DFT results

Formula & Symmetry & Functional & Result \\
\hline
tetragonal Cu2ScLuO2Se2 & P4mm & B1WC & computed band gap 2.23 eV \\
cubic Ga7Ag & Fm-3m & PBEsol & a 8.227 Å; ρ 7.109 g/cm3; average nearest-neighbor distance ⟨dNN⟩ 2.909 Å \\
tetragonal Cd2SPo & I-42d & rVV10 & enthalpy of formation -0.43 eV/atom \\
V2CuAl & I4/mmm & PET-OMAD-S (machine-learned potential) & enthalpy of formation -0.14 eV/atom \\